First-principles data

compound; space group; method; result
monoclinic In1 Rb1 Sc1 Se3; C2/m; r2SCAN+rVV10; volume 34 Å³ per atom
Cs2NaCrCl6; Fm-3m; r2SCAN+U+rVV10; formation energy -2.0 eV per atom
monoclinic Ba1 I3 Na1; Cm; r2SCAN; volume 45 Å³ per atom
La2PBr2; P-3m1; r2SCAN+rVV10; volume 31 Å³ per atom
monoclinic As1 P1 S4; Cc; HSE06; calculated band gap 3.5 eV
orthorhombic Nb2 Ni6 O11; Amm2; a learned potential, on a structure that the potential relaxed and DFT didn't; "volume by a learned potential, on a structure that it relaxed and DFT didn't 10.95 Å³ per atom; formation energy by a learned potential, on a structure that it relaxed and DFT didn't -1.766 eV per atom; energy above rivals by a learned potential, on a structure that it relaxed and DFT didn't 91 meV per atom"
KSbSe2; C2/c; optB86b-vdW; "density 4.11 g/cm³; energy above competing phases 8 meV/atom"
TaGa3; I4/mmm; PBE; "shear modulus 78 GPa; Young's modulus 195 GPa"